We ran DFT (r2SCAN) on a Ga atom (bonded to 4 O; 3.46 Å from the defect) at an O vacancy with one H 3.9 Å away (charge -1; as H on metal; the missing O was bonded to 2 In and 1 Ga; the metals nearest to the vacant site are In at 1.6 Å, In at 2.0 Å, In at 2.9 Å, In at 3.5 Å and Ga at 3.5 Å) in amorphous InGaZnO4 of low density (5.24 g/cm³) (remark: such values missed their lab check; a learned potential made the glass; metals trap two of the electrons, and in HSE06 such forms are almost never as stable as charge +1) and found that its quadrupole coupling C_Q of ⁷¹Ga is 16.1 MHz and its field-gradient asymmetry η is 0.61.
We ran DFT (r2SCAN) on interstitial O near the interface of Al2O3 on Al0.25Ga0.75N(0001) (0.9 Å into the amorphous Al2O3 from interface 1, the Ga face, (0001), of Al0.25Ga0.75N against Al2O3, bonded to 3 Al at charge +1, bonded to 3 Al at charge -2) (remark: one site in one model; a metastable level in HSE06; the same calculation in HSE06 missed its lab check) and found that its transition level above valence band of Al0.25Ga0.75N (-1/-2) is 1.03 eV.